{"compound": "corundum (aluminium oxide)", "system": "chlorine-fluorine pair (Cl_O–F_O), charge -1, spin 1/2, about C1 symmetry, nucleus: Al with 5 O at 1.83 to 2.23 Å, 2.44 Å from the atom with the most spin", "method": "r2SCAN on HSE06 geometries", "remark": "this charge is never the stable one", "quadrupole coupling constant CQ(²⁷Al) [MHz]": -15.4, "atomic spin population (Voronoi partitioning) [electrons]": 0.254}
{"compound": "wurtzite AlN", "space_group": "P63mc", "system": "Hf on Al's site next to a vacancy of Al, charge 0, spin 1, about Cs symmetry, nucleus: Al with 4 N at 1.87 to 1.89 Å, 1.89 Å from the atom with the most spin, mean of 2 alike", "method": "r2SCAN on HSE06 geometries", "quadrupole coupling constant CQ(²⁷Al) [MHz]": 3.77, "atomic spin population (Voronoi partitioning) [electrons]": 0.001}
{"compound": "h-BN", "space_group": "P63/mmc", "system": "Al on B's site next to a vacancy of N, at the measured lattice, charge 0, spin 1/2, about C2 symmetry, nucleus: Al with 2 N at 1.79 Å, part of the defect, 2.19 Å from the atom with the most spin", "method": "HSE06", "quadrupole coupling constant CQ(²⁷Al) [MHz]": 33.8, "quadrupole asymmetry parameter": 0.17, "atomic spin population (Voronoi partitioning) [electrons]": 0.121, "PAW-sphere s spin population of the atom [electrons]": -0.011, "l = 1 component of the spin population in the atom's PAW sphere [electrons]": 0.035, "Nd↑ − Nd↓ in the atom's PAW sphere [electrons]": 0.031}